Computed values

With PBEsol+DMFT, we obtain for Hf1 Mn6 Ti1 V4 (I4/mmm, no. 139) a maximum dynamically screened moment of a d shell in the paramagnetic state of 0.647 Bohr magnetons, a largest instantaneous d-shell magnetic moment of 2.147 Bohr magnetons and a m*/m_band of 1.617. Calculations on Al1 Ti1 W1 (P6_3/mmc, no. 194) with PBEsol+DMFT yield a maximum dynamically screened moment of a d shell in the paramagnetic state of 0.093 Bohr magnetons, a largest instantaneous d-shell magnetic moment of 1.629 Bohr magnetons and a m*/m_band of 1.082. Calculations on Pt1 Rh1 Ta1 (P6_3/mmc, no. 194) with PBEsol+DMFT yield a maximum dynamically screened moment of a d shell in the paramagnetic state of 0.101 Bohr magnetons, a largest instantaneous d-shell magnetic moment of 1.248 Bohr magnetons and a m*/m_band of 1.105. Calculations on Nb1 Si6 Ta1 W1 (Fmm2, no. 42) with PBEsol+DMFT yield a maximum dynamically screened moment of a d shell in the paramagnetic state of 0.018 Bohr magnetons, a largest instantaneous d-shell magnetic moment of 1.710 Bohr magnetons and a m*/m_band of 1.025. Calculations on Ge1 Si1 Ti2 Zr2 (P4mm, no. 99) with PBEsol+DMFT yield a maximum dynamically screened moment of a d shell in the paramagnetic state of 0.293 Bohr magnetons, a largest instantaneous d-shell magnetic moment of 1.657 Bohr magnetons and a m*/m_band of 1.246. Calculations on Al1 Pd3 (R-3m, no. 166) with PBEsol+DMFT yield a maximum dynamically screened moment of a d shell in the paramagnetic state of 0.039 Bohr magnetons, a largest instantaneous d-shell magnetic moment of 0.698 Bohr magnetons and a m*/m_band of 1.067. Calculations on Pt4 Ru1 Ta1 (F-43m, no. 216) with PBEsol+DMFT yield a maximum dynamically screened moment of a d shell in the paramagnetic state of 0.742 Bohr magnetons, a largest instantaneous d-shell magnetic moment of 1.706 Bohr magnetons and a m*/m_band of 1.583. With PBEsol+DMFT, we obtain for Co4 Fe1 (I4/m, no. 87) a maximum dynamically screened moment of a d shell in the paramagnetic state of 1.611 Bohr magnetons, a largest instantaneous d-shell magnetic moment of 2.297 Bohr magnetons and a m*/m_band of 2.370. With PBEsol+DMFT, we obtain for Mg1 O3 V1 (Cmcm, no. 63) a maximum dynamically screened moment of a d shell in the paramagnetic state of 1.010 Bohr magnetons and a largest instantaneous d-shell magnetic moment of 1.585 Bohr magnetons. Calculations on MnSnBr6 (R-3) with PBEsol+DMFT yield a maximum dynamically screened moment of a d shell in the paramagnetic state of 4.828 Bohr magnetons and a largest instantaneous d-shell magnetic moment of 4.846 Bohr magnetons. Calculations on CaFe2Si2 (I4/mmm) (+2% uniaxial strain along [100]) with PBEsol+DMFT yield a maximum dynamically screened moment of a d shell in the paramagnetic state of 1.178 Bohr magnetons, a largest instantaneous d-shell magnetic moment of 2.024 Bohr magnetons and a m*/m_band of 2.605. With PBEsol+DMFT, we obtain for L10 PtPd (P4/mmm) a maximum dynamically screened moment of a d shell in the paramagnetic state of 0.088 Bohr magnetons, a largest instantaneous d-shell magnetic moment of 0.770 Bohr magnetons and a m*/m_band of 1.069. Calculations on Al1 Fe2 Ga3 Rh6 (I4mm, no. 107) with PBEsol+DMFT yield a maximum dynamically screened moment of a d shell in the paramagnetic state of 2.985 Bohr magnetons and a largest instantaneous d-shell magnetic moment of 3.109 Bohr magnetons. With PBEsol+DMFT, we obtain for P1 V1 (I4_1md, no. 109) (same cell size and shape as WP) a maximum dynamically screened moment of a d shell in the paramagnetic state of 0.154 Bohr magnetons, a largest instantaneous d-shell magnetic moment of 1.879 Bohr magnetons and a m*/m_band of 1.259. With PBEsol+DMFT, we obtain for Ni1 S4 Sc2 (C2/m, no. 12) (remark: not the ground state) a maximum dynamically screened moment of a d shell in the paramagnetic state of 1.817 Bohr magnetons and a largest instantaneous d-shell magnetic moment of 1.875 Bohr magnetons. With PBEsol+DMFT, we obtain for Mo1 Nb1 P3 V1 (R3, no. 146) (under biaxial strain of -1.6% in the (0001) plane) a maximum dynamically screened moment of a d shell in the paramagnetic state of 0.213 Bohr magnetons, a largest instantaneous d-shell magnetic moment of 1.845 Bohr magnetons and a m*/m_band of 1.169. With PBEsol+DMFT, we obtain for YNiZn4 (R3m) (on the lattice of YPdZn4) a maximum dynamically screened moment of a d shell in the paramagnetic state of 0.055 Bohr magnetons, a largest instantaneous d-shell magnetic moment of 0.938 Bohr magnetons and a m*/m_band of 1.078. Calculations on Ag1 Mn1 O2 (C2/m, no. 12) (under biaxial strain of -1% in the (100) plane) with PBEsol+DMFT (remark: not the ground state) yield a maximum dynamically screened moment of a d shell in the paramagnetic state of 3.891 Bohr magnetons and a largest instantaneous d-shell magnetic moment of 3.970 Bohr magnetons. With PBEsol+DMFT, we obtain for Ba1 Nb2 O6 Pb1 (Fm-3m, no. 225) (P = 7.5 GPa) a maximum dynamically screened moment of a d shell in the paramagnetic state of 0.180 Bohr magnetons, a largest instantaneous d-shell magnetic moment of 1.485 Bohr magnetons and a m*/m_band of 1.202. With PBEsol+DMFT, we obtain for Ca1 Co1 H6 Li1 (F-43m, no. 216) (under biaxial strain of -1% in the (110) plane) a maximum dynamically screened moment of a d shell in the paramagnetic state of 0.000 Bohr magnetons and a largest instantaneous d-shell magnetic moment of 1.183 Bohr magnetons. Calculations on C1 Nb2 Sb1 (P6_3/mmc, no. 194) (same cell size and shape as Hf2CSb) with PBEsol+DMFT yield a maximum dynamically screened moment of a d shell in the paramagnetic state of 0.141 Bohr magnetons, a largest instantaneous d-shell magnetic moment of 1.709 Bohr magnetons and a m*/m_band of 1.092. With PBEsol+DMFT, we obtain for Mg3Sc4Ru (P4/mmm) a maximum dynamically screened moment of a d shell in the paramagnetic state of 0.027 Bohr magnetons, a largest instantaneous d-shell magnetic moment of 1.438 Bohr magnetons and a m*/m_band of 1.004. Calculations on Fe1 Sn2 (Fmmm, no. 69) with PBEsol+DMFT yield a maximum dynamically screened moment of a d shell in the paramagnetic state of 1.193 Bohr magnetons, a largest instantaneous d-shell magnetic moment of 2.011 Bohr magnetons and a m*/m_band of 3.244. With PBEsol+DMFT, we obtain for Cu3 O1 S3 Sr1 (Pm, no. 6) a maximum dynamically screened moment of a d shell in the paramagnetic state of 0.011 Bohr magnetons, a largest instantaneous d-shell magnetic moment of 0.360 Bohr magnetons and a m*/m_band of 1.002.